Simulation summary

| Formula | System | Theory | Remark | Calculated gap of the cell at Γ (at the transition state) [eV] |
|---|---|---|---|---|
| GeSe$_2$ (amorphous) | reaction Ge-Se + NH3 → Ge-NH2 + H-Se of one molecule with one Ge-Se bond, for one 2.4 Å Ge–Se bond chosen for its low-energy transition state, attacked Ge coordinated by 4 Se, leaving Se by 2 Ge, Ge–Se–Ge angle 79° | r²SCAN+rVV10 | a learned potential made the glass; a higher saddle may lie on the way | 1.30 |